First-principles data

Q: What does PBE give for S1 Ta7 W1 Zr1 [No. 129] (ISPIN = 1)?
A: The E_form is -0.3 eV/atom.

Task: estimate the HSE06+D3 result for K1 Nb1 O6 Pb1 Tc1 [No. 216].
Answer: magnetic moment per atom 0.0 μB per atom